crystal & case & theory & remark & result \\
\hline
pristine Ta(110) & surface Ta atom (bonded to 10 Ta, and to Al of the adsorbate; level with the adsorbate-free surface's top heavy atom) beside the adsorbed product of the step AlCl3 → AlCl2* + Cl*, coverage 0.81 per nm² & RPBE ΔSCF on r²SCAN+rVV10 geometries & its lab check passed, but had no case like this; the product may have lower forms & core-level Ta 4f7/2 binding energy (from the Fermi level, calibrated to one measured line) 21.72 eV; core-level Ta 4f7/2 binding-energy shift (relative to the substrate's own line) 0.15 eV \\
β-Si$_3$N$_4$ (0001) facet functionalized with NH$_2$ at 6.0/nm² and NH at 6.0/nm² & Ta atom (in C8H21N3Ta; bonded to 3 N, and to N of the surface) of the adsorbed product of the step N-Ta(NtBu)(NEt2)2* + NH3 → N-Ta(NtBu)(NH2)(NEt2)* + HNEt2 (earlier: Ta(NtBu)(NEt2)3 binds at N-H and loses NEt2 as HNEt2), coverage 0.67 per nm² & HSE06 ΔSCF on r²SCAN+rVV10 geometries & its lab check passed, but had no case like this; its calibration, in a metal, may not carry over; the product may have lower forms; less sure for a transition metal in a compound & core-level Ta 4f7/2 binding energy (from the vacuum level of the adsorbate-free surface, calibrated to one measured line) 28.31 eV \\
distorted form of the adsorbate-free c-TaN(100) surface & surface Ta atom (bonded to 5 N, and to Mo of the adsorbate; 0.5 Å below the adsorbate-free surface's top heavy atom) beside the adsorbed product of the step MoO2Cl2 → MoO2Cl* + Cl*, coverage 0.65 per nm² & PBEsol ΔSCF on r²SCAN+rVV10 geometries & its lab check passed, but had no case like this; the thin slab distorts; the surface is metastable, as it has a lower form; the program warned about the relaxation's electronic state; the slab is probably too thin, so it may be 0.4 eV off; its calibration, in a metal, may not carry over; the product may have lower forms & core-level Ta 4f7/2 binding energy (from the Fermi level, calibrated to one measured line) 23.34 eV \\